r²SCAN gives Hf6NiGe2 (space group P-62m) (+0.5% uniaxial strain along [0001]) an average lateral strain of -0.176 %.
r²SCAN gives trigonal Cl2HK3 (space group P-3m1) (-1.5% uniaxial strain along [11-20]) an average lateral strain of 0.441 %.
r²SCAN predicts that hexagonal Sc2SeTe (space group P-6m2) (+3% uniaxial strain along [0001]) has an average lateral strain of -1.203 %.
r²SCAN gives InAl2N3 (space group P-3m1) (+0.8% uniaxial strain along [11-20]) an average lateral strain of -0.169 %.
r2SCAN+D3(BJ) predicts that hexagonal WMoS4 (tungsten molybdenum sulfide) (space group P-6m2) (-2% uniaxial strain along [11-20]) has an average lateral strain of 0.375 %.
r²SCAN gives tetragonal AgHg2InS4 (silver mercury indium sulfide) (space group I-42m) (+1% uniaxial strain along [001]) an average lateral strain of -0.436 %.
r²SCAN gives MgHg6Te7 (space group R3m) (+0.8% uniaxial strain along [0001]) an average lateral strain of -0.217 %.
r²SCAN gives hexagonal Co3N (+1.5% uniaxial strain along [0001]) an average lateral strain of -0.531 %.